Computed values

r²SCAN predicts that AgGaO2 (Pna21) (remark: doubtful) has a hole effective mass mh* harmonically averaged over directions of 5.316 m₀.
r²SCAN predicts that Ba3Nb2SnO9 (P-3m1, #164) (+2% biaxial (10-10) strain at constant perpendicular cell length) has a ⟨dNN⟩ of 2.246 Å, a minimum first-shell distance around Sn of 2.088 Å and a longest center-to-vertex distance in the Sn coordination polyhedron of 2.107 Å.
AM05 predicts that MgAuF5 (P-1, #2) has a formation energy per atom of -2.12 eV atom⁻¹.
GGA-PBEsol predicts that ZnSc2Zr (P4/mmm, #123) has a V/N of 20.3 Å^3/atom.